DFT-PBEsol predicts that CoPd3 [P4/mmm] has a mean density of states in a window of roughly ±0.2 eV centred on E_F of 1.027 states/eV per atom, a degree of spin polarisation around E_F of -53.69 % and a maximum local spin moment of 2.060 Bohr magnetons. Experimentally, CoPd3 (phase not stated) has an ordered moment of 2 μB (for Co, neutron diffraction).
DFT-HSE06 predicts that Au5Sn [R32] (uniaxial strain ∥ [0001]: +1.5%) has a mean density of states in a window of roughly ±0.2 eV centred on E_F of 0.202 states/eV per atom, an energy relative to the unstrained structure of 1.316 meV/atom and a uniaxial stress (+ tensile, − compressive) of 1.625 GPa.
DFT-r2SCAN predicts that TiTaNbIr [F-43m] (-0.5% biaxial strain in the (001) plane) has a mean density of states in a window of roughly ±0.2 eV centred on E_F of 0.752 states/eV per atom, a mean Fermi speed of 3.620 10⁵ m/s, an energy relative to the unstrained structure of 0.903 meV/atom and an average in-plane stress (tensile positive) of -1.871 GPa.
DFT (LDA) predicts that BaRuAs [P4/nmm] has a mean density of states in a window of roughly ±0.2 eV centred on E_F of 0.676 states/eV per atom.
TM predicts that TaCrSiC3 [P3m1] (in the unit cell of TaMoSiC3) has a mean density of states in a window of roughly ±0.2 eV centred on E_F of 0.468 states/eV per atom, a degree of spin polarisation around E_F of 0.43 % and a maximum local spin moment of 1.943 Bohr magnetons.
vdW-DF2 gives LaYCu2Si2 [P-3m1] a mean density of states in a window of roughly ±0.2 eV centred on E_F of 0.355 states/eV per atom.
DFT-HSE06 predicts that CaLu2SbN [P4/mmm] (on the lattice of CaLa2SbN) has a mean density of states in a window of roughly ±0.2 eV centred on E_F of 0.773 states/eV per atom.
LAK predicts that Ta2GaC [R3m] has a mean density of states in a window of roughly ±0.2 eV centred on E_F of 0.319 states/eV per atom and a mean Fermi speed of 5.985 10⁵ m/s.
rVV10 predicts that Ta2CTe2 [R-3m] has a mean density of states in a window of roughly ±0.2 eV centred on E_F of 0.262 states/eV per atom, a G_Hill of 27.01 GPa, a Hill-averaged Young's modulus of 70.53 GPa, an elastic constant C11 of 198.1 GPa, an elastic constant C12 of 46.09 GPa and an elastic constant C13 of 21.59 GPa.
DFT-HSE06 gives LiRhPdZn [F-43m] a mean density of states in a window of roughly ±0.2 eV centred on E_F of 0.382 states/eV per atom, a mean Fermi speed of 6.878 10⁵ m/s, a G_Hill of 51.35 GPa, a Hill-averaged Young's modulus of 136.0 GPa, an elastic constant C11 of 171.0 GPa and an elastic constant C12 of 108.1 GPa.
MS-PBEl gives ZrTi2SSe5 [P3m1] a mean density of states in a window of roughly ±0.2 eV centred on E_F of 0.135 states/eV per atom.
DFT (LDA) predicts that Cr3MnGa2 [P4mm] has a mean density of states in a window of roughly ±0.2 eV centred on E_F of 0.721 states/eV per atom.
DFT-r2SCAN gives Sc6O [P-31m] (at 2 gigapascals) a mean density of states in a window of roughly ±0.2 eV centred on E_F of 1.400 states/eV per atom.
DFT (LDA) gives Pt6CdAg3 [Pm] (+2.25% biaxial (010) strain at constant perpendicular cell length) a mean density of states in a window of roughly ±0.2 eV centred on E_F of 0.691 states/eV per atom.
DFT-HSE06 gives Nb5TaSn2 [P-4m2] a mean density of states in a window of roughly ±0.2 eV centred on E_F of 0.860 states/eV per atom.
TPSS gives Nb3VGa2C2 [P3m1] a mean density of states in a window of roughly ±0.2 eV centred on E_F of 0.487 states/eV per atom.
DFT-PBEsol gives MoPt2Au2 [P-3m1] (uniaxial strain ∥ [1-100]: -1%) a mean density of states in a window of roughly ±0.2 eV centred on E_F of 0.859 states/eV per atom, an energy relative to the unstrained structure of 0.886 meV/atom and a uniaxial stress (+ tensile, − compressive) of -1.387 GPa.
DFT-HSE06 gives BaPdZnAs2 [I-4m2] a mean density of states in a window of roughly ±0.2 eV centred on E_F of 0.436 states/eV per atom.
DFT-r2SCAN predicts that CaCu4As2 [R-3m] (shear strain of +4.5% between the [0001] and [1-100] directions) has a mean density of states in a window of roughly ±0.2 eV centred on E_F of 0.184 states/eV per atom, an energy relative to the unstrained structure of 2.237 meV/atom and a shear stress of 1.030 GPa.
DFT-r2SCAN gives La4O [Pm-3m] (-2.4% biaxial (110) strain at constant perpendicular cell length) a mean density of states in a window of roughly ±0.2 eV centred on E_F of 1.015 states/eV per atom, an energy relative to the unstrained structure of 12.69 meV/atom and an average in-plane stress (tensile positive) of -3.129 GPa.
DFT-PBEsol gives Hf2CSe [R-3m] a mean density of states in a window of roughly ±0.2 eV centred on E_F of 0.309 states/eV per atom, a mean Fermi speed of 3.661 10⁵ m/s, a G_Hill of 101.7 GPa, a Hill-averaged Young's modulus of 253.5 GPa, an elastic constant C11 of 304.4 GPa and an elastic constant C12 of 91.58 GPa.
DFT-HSE06 predicts that Co2SiGe2 [P-3m1] has a mean density of states in a window of roughly ±0.2 eV centred on E_F of 0.281 states/eV per atom.
DFT-PBEsol gives Rh4SiP [R-3m] a mean density of states in a window of roughly ±0.2 eV centred on E_F of 0.488 states/eV per atom, a G_Hill of 73.94 GPa, a Hill-averaged Young's modulus of 201.3 GPa, an elastic constant C11 of 334.8 GPa, an elastic constant C12 of 173.8 GPa and an elastic constant C13 of 213.5 GPa.
HSE12 gives ReIr3 [P63/mmc] (remark: doubtful) a mean density of states in a window of roughly ±0.2 eV centred on E_F of 0.774 states/eV per atom.